First-principles data

ScMn2Al5 [I4/mmm], (100) surface, 3.9 Å film by PBEsol (remark: doubtful) -> density of states within about 0.2 eV of the Fermi level 0.859 states/eV per atom
Sc6FeSe2 [P-62m], (10-10) surface, 6.3 Å film by vdW-DF3-opt2 -> density of states within about 0.2 eV of the Fermi level 1.221 states/eV per atom
BaRhB(100) surface [P4/nmm, #129], 9.7 Å film by PBEsol (remark: doubtful) -> density of states within about 0.2 eV of the Fermi level 0.754 states/eV per atom
Ag₇Cu₃(010) surface [Amm2, #38], 7.9 Å film by r²SCAN+SOC -> density of states within about 0.2 eV of the Fermi level 0.256 states/eV per atom
CoNi₂B(110) surface [Cmcm, #63], 5.2 Å film by HSE06 (remark: doubtful: the cells may be in different spin or electronic states, so their differences needn't come from the stated change) -> density of states within about 0.2 eV of the Fermi level 0.190 states/eV per atom, spin polarisation near the Fermi level -1.75 %, largest spin moment on one atom 1.977 μB
Ti₂Cu₃Al(100) surface [Cmmm, #65], 4.1 Å film by BEEF-vdW -> density of states within about 0.2 eV of the Fermi level 1.034 states/eV per atom, spin polarisation near the Fermi level 7.31 %, largest spin moment on one atom 0.833 μB
TiV₅(100) surface [Cmmm, #65], 4.3 Å film by optB88-vdW -> density of states within about 0.2 eV of the Fermi level 1.107 states/eV per atom
RhPt2Zn [I4/mmm], (100) surface, 7.7 Å film by HSEsol -> density of states within about 0.2 eV of the Fermi level 0.455 states/eV per atom, spin polarisation near the Fermi level -8.18 %, largest spin moment on one atom 0.707 μB
V₁₁Ir(001) surface [Immm, #71], 6.2 Å film by r²SCAN -> density of states within about 0.2 eV of the Fermi level 1.358 states/eV per atom
VIr₅(100) surface [Cmmm, #65], 7.6 Å film by vdW-DF2 -> density of states within about 0.2 eV of the Fermi level 1.138 states/eV per atom
Ti₂TaNi(110) surface [P4/mmm, #123], 6.3 Å film by SOGGA -> density of states within about 0.2 eV of the Fermi level 1.246 states/eV per atom
Y3Ru2Au [P4/mmm] by r²SCAN -> density of states within about 0.2 eV of the Fermi level 0.507 states/eV per atom
SrAgCu, (11-20)-cut slab, about 11 Å thick by BLYP (remark: doubtful) -> density of states within about 0.2 eV of the Fermi level 0.373 states/eV per atom
CuBiO3 [Pnma], (100) surface, 6.6 Å film by vdW-DF-cx -> density of states within about 0.2 eV of the Fermi level 0.564 states/eV per atom
TaCrN(10-10) surface [P31m, #157], 13.1 Å film by r²SCAN+rVV10 (remark: doubtful: the run may have ended in a false, metastable or unconverged electronic or spin state) -> density of states within about 0.2 eV of the Fermi level 0.574 states/eV per atom, spin polarisation near the Fermi level 43.84 %
V₂FePt₆(10-10) surface [P-62m, #189], 6.4 Å film by HSE12s (remark: not the ground state) -> density of states within about 0.2 eV of the Fermi level 0.416 states/eV per atom, spin polarisation near the Fermi level 3.59 %, largest spin moment on one atom 3.755 μB
Nb₂IrCo₃(10-10) surface [P6₃/mmc, #194], 12.3 Å film by HSE06 -> density of states within about 0.2 eV of the Fermi level 0.661 states/eV per atom
ScHfAg(001) surface [Pnma, #62], 6.0 Å film by HSE06 -> density of states within about 0.2 eV of the Fermi level 1.190 states/eV per atom
Mg₂Sc₂Zr [I4/mmm, #139] by LDA -> density of states within about 0.2 eV of the Fermi level 0.990 states/eV per atom
NiAgCu₂Al₆(11-20) surface [P3m1, #156], 6.2 Å film by LDA (remark: doubtful) -> density of states within about 0.2 eV of the Fermi level 0.362 states/eV per atom
BaCu₄P₂(10-11) surface [R-3m, #166], 3.4 Å film by SG4 -> density of states within about 0.2 eV of the Fermi level 0.371 states/eV per atom
MgZr₃Pt₂PdAl₂ [Amm2, #38] by PBEsol -> density of states within about 0.2 eV of the Fermi level 0.554 states/eV per atom, shear modulus (Hill average) 42.52 GPa, Young's modulus (Hill average) 116.2 GPa, Poisson's ratio (Hill average) 0.366, longitudinal speed of sound in a polycrystal 4.783 km/s, transverse speed of sound in a polycrystal 2.198 km/s
TaNi₃(10-10) surface [P6₃/mmc, #194], 8.8 Å film by r²SCAN -> density of states within about 0.2 eV of the Fermi level 0.456 states/eV per atom
Zr₂IrP(010) surface [P2₁/m, #11], 7.6 Å film by SG4 -> density of states within about 0.2 eV of the Fermi level 0.727 states/eV per atom
La2Al2Se, (11-20) film, about 9 Å thick (on the ordered crystal's own axes) by PBEsol -> density of states within about 0.2 eV of the Fermi level 0.674 states/eV per atom
VMo₃(110) surface [Fm-3m, #225], 4.4 Å film by r²SCAN -> density of states within about 0.2 eV of the Fermi level 1.187 states/eV per atom
Hf₂NiP(010) surface [P2₁/m, #11], 5.3 Å film by MS0 -> density of states within about 0.2 eV of the Fermi level 1.001 states/eV per atom
LaCu₂GaSn(100) surface [P4/nmm, #129], 10.9 Å film by r²SCAN+SOC -> density of states within about 0.2 eV of the Fermi level 0.581 states/eV per atom
Rh₂AgGa₂ [P4/mbm, #127] by HSEsol -> density of states within about 0.2 eV of the Fermi level 0.299 states/eV per atom
SrIr₂Si₂, (100)-cut slab, about 8 Å thick (on the ordered crystal's own axes), with Co for the outermost Ir by PBEsol -> density of states within about 0.2 eV of the Fermi level 0.663 states/eV per atom
ZrGa₂(010) surface [Cmmm, #65], 6.4 Å film by r²SCAN -> density of states within about 0.2 eV of the Fermi level 0.335 states/eV per atom
NbMo₆(0001) surface [R-3m, #166], 19.1 Å film by PBEsol -> density of states within about 0.2 eV of the Fermi level 0.695 states/eV per atom